{"formula": "reaction Cu(dmap)2* + H* → Cu(dmap)* + Hdmap* on Al/Cu-terminated θ-CuAl2(101)", "case": "Hdmap: 1-dimethylamino-2-propanol, dmap: 1-dimethylamino-2-propoxide", "xc": "RPBE//rev-vdW-DF2", "remark": "this method puts whole depositions too far uphill; a bond is so stretched that an adsorbate may be little more than its pieces", "ΔE of reaction with adsorbates at infinite separation [eV]": -0.30}
{"formula": "the reaction cyclo[CCH2CH2CHCCH2CHCH]* → cyclo[CCH2CHCHCCH2CHCH]* + H* on Rh(100)", "xc": "optB88-vdW//rev-vdW-DF2", "remark": "not checked against measurements", "ΔE of reaction with adsorbates at infinite separation [eV]": -0.15}
{"formula": "loss of one H atom from adsorbed CH₃C(CH₂)(CH₃)NH₂ to the W(110) surface, leaving CH₃C(CH)(CH₃)NH₂* and H*", "xc": "optB88-vdW//rev-vdW-DF2", "remark": "not checked against measurements", "ΔE of reaction with adsorbates at infinite separation [eV]": -0.65}
{"formula": "amorphous Si₄₄O₆₆ cell representing SiOₓ at x = 1.5", "case": "reaction Si-O + NH3 → Si-NH2 + H-O of one molecule with one Si-O bond, attack at the Si of one SiO4 unit, 1.61 Å bond taken as typical, leaving O shared by 2 Si with a bridging angle of 165°", "xc": "r²SCAN on r²SCAN+rVV10 geometries", "remark": "the same calculation in r2SCAN+rVV10 missed its lab check on reaction energies; the glass is a bond-switching model; other bonds change too", "energy of reaction from the separated gas molecule and glass, negative when energetically favored [eV]": 1.54}
{"formula": "Ge(100)-(2×1), with one F on each dimer atom", "case": "etch step (*Ge)GeF3 + Br(g) → *Ge• + GeBrF3(g) (Br• breaking the last Ge-Ge back bond; once the site has reacted with 2 F2), 1.28 nm² cell", "xc": "RPBE//r²SCAN+rVV10", "remark": "not checked against measurements; other bonds change too; without the halogen atom's spin-orbit coupling", "energy change of reaction, separated reactants to products after desorption [eV]": -2.12, "reaction energy from the separated reactants to the adsorbed products, before desorption [eV]": -1.68}
{"formula": "clean GaSb(110) slab", "case": "etch step (*Sb)2(*SbBr)GaBr → the surface without it + GaBr(g) (GaBr leaving; once the site has reacted with 1 Br2), lateral cell area of 1.58 nm²", "xc": "r²SCAN+rVV10", "remark": "not checked against measurements; it's only for a move to another site", "energy of reaction to the adsorbed products, desorption energy not included [eV]": 0.95}
{"formula": "loss of one H atom from adsorbed HCOOH to the Ir(111) surface, leaving HCOO* and H*, at a chlorine precoverage of 7.8 atoms per nm²", "case": "simulation cell of 1.03 nm² in the surface plane", "xc": "r²SCAN+rVV10//rev-vdW-DF2", "remark": "not checked against measurements; the search may have missed a lower arrangement of the layer", "ΔE of reaction with adsorbates at infinite separation [eV]": 0.01}
{"formula": "Ru(C₆H₆)* → Ru* + C₆H₆* step on a RuAl(100) surface terminated by Al and precovered with 9.3 Al atoms per nm²", "case": "simulation cell of 1.07 nm² in the surface plane", "xc": "r²SCAN+rVV10//rev-vdW-DF2", "remark": "this method puts whole depositions too far uphill", "ΔE of reaction with adsorbates at infinite separation [eV]": 1.38}
{"formula": "the reaction Cu(CH3C(O)CHC(CH2)O)(P(CH3)3)* → Cu(P(CH3)3)* + CH3C(O)CHC(CH2)O* on Al/Cu-terminated η2-CuAl(001) (axes b < c < a)", "xc": "rev-vdW-DF2", "remark": "this method puts whole depositions too far uphill; a bond is so stretched that an adsorbate may be little more than its pieces", "ΔE of reaction with adsorbates at infinite separation [eV]": -0.34}
{"formula": "reaction Al(MeCp)(CH3)* → Al(MeCp)* + CH3* on Al-terminated D023-ZrAl3(110)", "xc": "optB88-vdW//rev-vdW-DF2", "remark": "this method puts whole depositions too far uphill", "ΔE of reaction with adsorbates at infinite separation [eV]": -0.05}
{"formula": "reaction SiIN(C(CH3)(NCH3))(CH3)* → Me-amd* + SiI* on Sc/Si-terminated ScSi(010) (axes c < a < b)", "case": "Me-amd: N,N'-dimethylacetamidinate", "xc": "RPBE//rev-vdW-DF2", "remark": "not checked against measurements", "ΔE of reaction with adsorbates at infinite separation [eV]": -1.79}
{"formula": "ZnSnO₃ glass", "case": "reaction Sn-O + HF → Sn-F + H-O of one molecule with one Sn-O bond, for one 2.05 Å Sn–O bond chosen for its low-energy transition state, attacked Sn coordinated by 6 O, leaving O by 3 Sn, Sn–O–Sn angles 109° and 144° to that bond", "xc": "rev-vdW-DF2 on r²SCAN+rVV10 geometries", "remark": "the same calculation in r2SCAN+rVV10 missed its lab check on reaction energies; a learned potential made the glass; other bonds change too; the search is unsure in glasses with a metal; the attacked bond doesn't fully break; the energy may include a settling of the glass", "energy of reaction from the separated gas molecule and glass, negative when energetically favored [eV]": 0.14}